Computed values

revPBE gives ordered Hf₀.₅Ti₀.₅H in Pm a density of states N(E) averaged over approximately EF ± 0.4 eV of 0.567 states/eV per atom.
DFT-LDA predicts that La₂Pt₃AuSi₄ in Amm2 has a density of states N(E) averaged over approximately EF ± 0.4 eV of 0.382 states/eV per atom.
WC predicts that SrPtSi in P2₁3 has a density of states N(E) averaged over approximately EF ± 0.4 eV of 0.255 states/eV per atom.
LDA+SOC gives NbMo₂WS₃Se₅ in Pm (remark: doubtful) a density of states N(E) averaged over approximately EF ± 0.4 eV of 0.267 states/eV per atom.
DFT (PBE) predicts that Cr₃Ga in Pm3̄n has a density of states N(E) averaged over approximately EF ± 0.4 eV of 0.651 states/eV per atom.
GFN1-xTB (tight binding) predicts that the B_{C} defect (site 2 of 2) in Si₂CGe in P3m1 (12.5% B substitution) has a density of states N(E) averaged over approximately EF ± 0.4 eV of 0.090 states/eV per atom.
DFT-LDA gives NbW₂MoS₈ in P3m1 (remark: doubtful) a density of states N(E) averaged over approximately EF ± 0.4 eV of 0.188 states/eV per atom.
DFT-LDA predicts that TaWMo₂Se₈ in Pmm2 (remark: doubtful) has a density of states N(E) averaged over approximately EF ± 0.4 eV of 0.270 states/eV per atom.
r2SCAN meta-GGA predicts that the F_{N} defect (next to 4 Hf, 1 Nb and 1 Zr) in Hf₂ZrNbN₄ in Cmmm (1 out of 16) has a density of states N(E) averaged over approximately EF ± 0.4 eV of 0.326 states/eV per atom.
optB88-vdW gives the Pd_{Ru} defect in RuNiAl₂ in P4/mmm (25% Pd substitution) a density of states N(E) averaged over approximately EF ± 0.4 eV of 0.329 states/eV per atom.
r2SCAN+rVV10 gives the Vac_{Ag}⁰ defect in ordered Mg₀.₅Cd₀.₅Ag in Fm3̄m (calculated in a cell of 32 atoms) a density of states N(E) averaged over approximately EF ± 0.4 eV of 0.283 states/eV per atom.
DFT (PBEsol) gives the Vac_{Sb}⁰ defect in a sheet of AlSb (calculated in a cell of 36 atoms) a density of states N(E) averaged over approximately EF ± 0.4 eV of 0.462 states/eV per atom.
rSCAN predicts that beta-Sn in I41/amd has a density of states N(E) averaged over approximately EF ± 0.4 eV of 0.430 states/eV per atom.
DFT-LDA gives Cu₂Al₃ in I4/mmm a density of states N(E) averaged over approximately EF ± 0.4 eV of 0.327 states/eV per atom.
DFT (PBEsol) predicts that the Au_{In}⁰ defect in AuInO₂ in R3̄m (calculated in a cell of 28 atoms) has a density of states N(E) averaged over approximately EF ± 0.4 eV of 0.283 states/eV per atom.
DFT (PBE) predicts that the Bi_{Ge} defect (next to 1 Ge and 3 Sn) in ordered Sn₀.₂₅Ge₀.₇₅ in R3m (1 out of 21) has a density of states N(E) averaged over approximately EF ± 0.4 eV of 0.143 states/eV per atom.
DFT (PBE) predicts that a neutral Co-on-Si antisite (next to 4 Ni) in CoNi3Si8 in Pmmm (24-atom cell) has a density of states N(E) averaged over approximately EF ± 0.4 eV of 0.388 states/eV per atom.
PBE+D3 predicts that Ag₃In in P6̄m2 (remark: doubtful) has a density of states N(E) averaged over approximately EF ± 0.4 eV of 0.288 states/eV per atom.
r2SCAN meta-GGA gives the S_{Se}⁰ defect (next to 3 Mo) in MoVS₂Se₂ in P3m1 (calculated in a cell of 24 atoms) a density of states N(E) averaged over approximately EF ± 0.4 eV of 0.149 states/eV per atom, a spin polarisation of the electronic states near the Fermi level of -35.18 %, a net magnetic moment of the simulation cell (spin only) of 3.527 μ_B and a maximum local spin moment of 0.962 μ_B.
DFT-LDA predicts that the Oᵢ⁰ defect in Zr₃O in P6₃22 (calculated in a cell of 24 atoms) has a density of states N(E) averaged over approximately EF ± 0.4 eV of 0.639 states/eV per atom.
optB88-vdW predicts that Cd substituting for Zn in NiZnAl4 in I422 (1 in 4) has a density of states N(E) averaged over approximately EF ± 0.4 eV of 0.375 states/eV per atom.
DFT (PBE) predicts that a neutral Al-on-In antisite (next to 4 Al, 4 In and 4 Zr) in Zr2In3Al3 in P-4m2 (32-atom cell) has a density of states N(E) averaged over approximately EF ± 0.4 eV of 0.486 states/eV per atom.
rev-vdW-DF2 gives the Sn_{Zr} defect in Hf₂Zr₂CN₃ in R3̄m (1 out of 8) a density of states N(E) averaged over approximately EF ± 0.4 eV of 0.273 states/eV per atom.
WC predicts that As substituting for Si (next to 9 Si, 2 Ti and 3 Zr) in ZrTiSi4 in F222 (6.25% As) has a density of states N(E) averaged over approximately EF ± 0.4 eV of 0.309 states/eV per atom.